DFT results

manganese cobalt silicide Mn4Co11Si5 (space group R-3m)
functional: PBE
maximum local spin moment: 2.990 μB

LiFeAs2O7 (space group C2), keeping the LiAlAs2O7 lattice
functional: PBEsol
maximum local spin moment: 3.969 μB
experiment: unstrained LiFeAs2O7 (C2): ordered moment = 4.28 μB (for Fe, incommensurate spiral structure, neutron powder diffraction)

CsCrP2Se7 (space group C2), ε_[100] = +1%, uniaxial
functional: SCAN
maximum local spin moment: 2.975 μB

yttrium chromium cobalt silicide YCrCo8Si4 (space group I4/mcm)
functional: PBE
maximum local spin moment: 1.020 μB